Computed values

gas-phase dissociative electron attachment e⁻ + Ir(NMe2)3 → Ir(NMe2)2 + NMe2⁻
functional: B2GP-PLYP-D3(BJ)//ωB97X-D3(BJ)
remark: not checked against measurements
thermochemical onset at 0 K: 2.69 eV

gas-phase dissociative electron attachment e⁻ + TaF4(OtBu) → TaF4 + OtBu⁻
functional: r²SCAN-D4//ωB97X-D3(BJ)
remark: not checked against measurements
thermochemical onset at 0 K: 3.00 eV